DFT results

## metal-ferroelectric-metal stack of (001)-oriented P4mm PbTiO3 and V(001) electrodes at zero bias, 17 cation-containing layers, PbO facing the electrodes, body-centred cubic V strained into registry with the film, atomically abrupt, monodomain
r²SCAN+rVV10 results
remark: not checked against measurements; the electrode is strained by up to 7.9%; carriers spilled into the film in r2SCAN+rVV10, so barriers and fields reflect a pinned band edge, not the interface
zero-field polarization Pz of the local structure in the middle of the film: 95.8 μC/cm²
electric displacement field at the center of the film: 96.0 μC/cm²

## H adatom on the Ir(111) surface with an initial CH2CHCH2 areal density of 2.9 nm⁻², slab area 1.03 × 10⁻¹⁴ cm² per cell
rev-vdW-DF2 results
minimum bond length from adsorbed-species hydrogen to surface iridium: 1.61 Å

## a shorted capacitor of wurtzite GaN (0001) between CoAl(110) electrodes, 8 cation planes thick, CsCl-type CoAl strained to fit the film, abrupt single-domain model
PBEsol on r²SCAN+rVV10 geometries results
remark: the same calculation in r2SCAN+rVV10 missed its lab check; sensitive to spin; includes any change in the interface's bonding
Φn(P away from electrode) − Φn(P toward electrode): -0.75 eV

## a rearranged form of amorphous InGaZnO4 with OH, after adsorbing 5.2 HF per nm², 1.16 nm² cell
r²SCAN+rVV10 results
remark: a rebuilt layer, which a real surface needn't reach; one patch of a glass that a learned potential made
mean net atomic charge (Bader) before modification, surface O that gains 1 added H neighbours: -1.26 e
mean Bader charge of surface O bonded to 1 added H, after modification: -1.27 e
mean length of the intact back bonds to Ga, In, Zn before the modification (surface O bonded to 1 H of the added atoms): 1.969 Å
mean length of the intact back bonds to Ga, In, Zn after the modification (surface O bonded to 1 H of the added atoms): 2.061 Å

## B-doped wurtzite Al0.75Sc0.25N with B on 8.33% of cation sites, (0001) film, -2% epitaxial strain, one Al32Sc12B4N48 SQS supercell
r²SCAN+rVV10 results
remark: this method missed its lab check
piezoelectric coupling coefficient kt^2: 9.0 %

## aqueous cleavage of the Si-N bond of Si(SiH3)(NH2)2-NHSiH3 (a cluster model of silicon-rich nitride) by HF2⁻, 3 additional explicit H₂O, etchant at 1 mol L⁻¹, associative reaction path
r²SCAN-D4/SMD//B3LYP-D4 results
remark: this method missed its lab check
ΔG(INT3, adduct) vs. separated reactants at 25 °C: 13.2 kJ/mol
fourth transition-state free energy with respect to infinitely separated reactants (hydrogen transfer, 25 °C): 19.1 kJ/mol
free energy ΔG of the fourth reaction intermediate referenced to infinitely separated reactants (adduct, 25 °C): 22.4 kJ/mol
Gibbs free energy of the fifth transition state (Si–N bond cleavage) relative to the separated reactants at 25 °C: 30.9 kJ/mol
product-complex free energy at 25 °C, referenced to the free reactants: -49.2 kJ/mol

## La2H5 (I41/amd, no. 141), crystal structure from r2SCAN
HSE06 results
ballistic conductance per unit area across the (001) plane: 0.217 ×10¹⁵ S/m²
ballistic conductance per unit area across the (100) plane: 0.127 ×10¹⁵ S/m²
ballistic conductance per unit area across the (110) plane: 0.119 ×10¹⁵ S/m²
ballistic conductance per unit area across the (101) plane: 0.160 ×10¹⁵ S/m²
ballistic conductance per unit area across the (111) plane: 0.144 ×10¹⁵ S/m²

## amorphous WO3 with 4.1 OH per nm² (a model of tungsten's native oxide), tricarbonyl(trimethylenemethane)ruthenium adsorbed on a full inhibitor layer of (dimethylamino)trimethylsilane (bound by SiMe3(NMe2) + H* → SiC3H9* + C2H7N; 2.7 per nm²), less one molecule per cell,, 1.46 nm² cell
rev-vdW-DF2//r²SCAN+rVV10 results
remark: not checked against measurements; one patch of a glass that a learned potential made
ΔE_ads for the molecularly adsorbed state (negative = stable): -0.64 eV